Simulation summary

crystal & theory & separation between the self-trapped electron level and the bottom of the conduction band [eV] & self-trapping energy E$_{ST}$ for electrons [eV] & energy level below the CBM of an electron self-trapped on Ta [eV] \\
\hline
thoreaulite (SnTa$_{2}$O$_{6}$) & r2SCAN & 0.93 & 0.19 & 0.93 \\